{"formula": "B1 Cr1 Ga1", "sg": "Cmcm, No. 63", "xc": "DFT (PBE)", "volume [Å³ per atom]": 10.5}
{"formula": "CuFe2TaO6", "sg": "R3", "xc": "r2SCAN meta-GGA", "theoretical band gap [eV]": 0.53}
{"formula": "Ga1 Hf1 S3", "sg": "P3̄m1, No. 164", "xc": "r2SCAN+rVV10", "volume [Å³ per atom]": 22.1}
{"formula": "ScPt2In", "sg": "P63/mmc", "xc": "r2SCAN meta-GGA", "bulk modulus [GPa]": 151}
{"formula": "Cl8 Mn2 Na3", "sg": "C2/c, No. 15", "xc": "HSE06 hybrid DFT", "largest atomic moment [μB]": 4.41, "magnetisation [T]": 0.00, "lead of parallel spins over the best other order [meV per magnetic atom]": -11}
{"formula": "Al1 Cs1 F6 Hg1", "sg": "Imma, No. 74", "xc": "r2SCAN meta-GGA", "net magnetic moment [μB per atom]": 0.00}
{"formula": "Ba1 Cs2 O6 Pu1", "sg": "Fm3̄m, No. 225", "xc": "r2SCAN meta-GGA", "formation energy [eV per atom]": -2.31}
{"formula": "CoCrAs2S2", "sg": "P21", "xc": "r2SCAN meta-GGA", "net magnetic moment [μB per atom]": 0.50}